crystal	case	method	Ge-Cl distance at the transition state (a bond that the reaction forms) [Å]	Ge-H distance at the transition state (a bond that the reaction forms) [Å]	scissile Cl–H bond length in the transition structure [angstrom]	TS bond distance of the Ge–Ge bond cleaved in the reaction [angstrom]	lower limit for the imaginary reaction-coordinate frequency of the activated complex [cm^-1]
H-terminated Ge(111) (one H per surface Ge atom)	etch step (*Ge)GeH2F + HCl(g) → *GeH + GeH2ClF(g) (HCl breaking the last Ge-Ge back bond), A_cell = 1.25 nm²	r2SCAN+rVV10	2.65	1.85	1.82	2.77	685